Calculated properties

1. BSi2As [I-42d], +1.5% biaxial strain in the (001) plane, other dimensions held: B3PW91 theoretical smallest direct gap 1.118 eV, energy relative to the unstrained cell 5.945 meV/atom, mean in-plane stress, positive in tension 3.917 GPa
2. Ba2CdSe2F2 [P-4m2]: DFT-HSE06 theoretical smallest direct gap 2.895 eV
3. ordered CaMgSn0.75Ge0.25 [I4mm, no. 107]: optB86b-vdW (remark: doubtful: it includes the strain energy of another functional's geometry) formation energy -0.59 eV per atom
4. ordered GaSbTe0.5S1.5Se [P1, no. 1], fixed Ga2Al2TeS3Se2 cell: evGW@r²SCAN theoretical smallest direct gap 1.146 eV
5. Pb3Si2Sn5 [Cm, no. 8]: DFT (LDA) theoretical band gap 0.00 eV
6. RbCd4P2Bi [R-3m]: r²SCAN+rVV10 formation energy -0.22 eV per atom
7. CNNbTi [P-3m1, no. 164]: revTPSS density of states within about 0.2 eV of the Fermi level 0.365 states/eV per atom
8. CsTlCu2BrCl3 [P1]: PET-OMAD-S (machine-learned potential) formation energy -0.93 eV per atom